{"formula": "baddeleyite (ZrO₂)", "case": "pair made of tantalum incorporated on the zirconium sublattice and magnesium incorporated on the zirconium sublattice (TaZr–MgZr), charge -2, spin 1/2, about C1 symmetry, nucleus: Zr with 7 O at 2.06 to 2.28 Å, 3.45 Å from the atom with the most spin", "xc": "HSE06", "remark": "hardly checked against measurements for such a metal; the isotropic part is numerically unsure by about 3 MHz; the isotropic part lacks core polarization", "zirconium-91 principal hyperfine coupling (smallest in magnitude) [MHz]": -10.5, "intermediate-magnitude principal value of the ⁹¹Zr hyperfine tensor [MHz]": -11.8, "A(⁹¹Zr) principal value (largest in magnitude) [MHz]": -12.4}